Computed values

reaction Rh(CH2CHCHCH2)(Cp)* + O* → Rh(CH2CHCHCH2)* + cyclo[CH(O)CHCHCHCH]* on Rh(211) / rev-vdW-DF2 (remark: this method puts whole depositions too far uphill) / reaction energy (each species adsorbed separately): -0.29 eV
Ge(100)-(2×1), with one Cl on each dimer atom, etch step (*Ge)GeCl3 + F(g) → *Ge• + GeCl3F(g) (F• breaking the last Ge-Ge back bond; once the site has reacted with 2 Cl2), 1.28 nm² cell / HSE06-D3(BJ)//r²SCAN+rVV10 (remark: not checked against measurements; includes the strain of a crowded layer) / adsorption energy before reaction (negative if bound): -0.39 eV / reaction energy (from the separated reactants to the separated products): -4.26 eV / reaction energy (from the separated reactants to the adsorbed products, before desorption): -4.67 eV / desorption energy of the gaseous product: 0.41 eV
SiC (space group P63mc), interstitial B at the C core of the basal 30° Shockley partial, 4H polytype, Burgers vector 1/3⟨1-100⟩, line along ⟨11-20⟩, glide plane (0001), core structure: glide set, with its core atoms paired along the line, one defect per 12.3 Å of line / HSE06 on r²SCAN geometries (remark: the same calculation in r2SCAN missed its lab check in Si) / binding energy to the dislocation (positive if they attract, Fermi level 0.46 eV above the valence band): 3.55 eV / binding energy to the dislocation (positive if they attract, Fermi level 2.39 eV above the valence band): 5.72 eV
a-InZnO (In:Zn = 1:2), O atom (bonded to 3 In and 1 Zn; 2.26 Å from the defect) at interstitial H (charge +1; as a hydroxyl; nearest metals In at 2.5 Å, In at 2.5 Å, In at 2.6 Å, In at 2.7 Å and In at 3.5 Å) / DFT-r2SCAN (remark: such values missed their lab check; a learned potential made the glass; includes a lasting rearrangement of the glass) / quadrupole coupling C_Q of ¹⁷O: -2.51 MHz / field-gradient asymmetry η: 0.44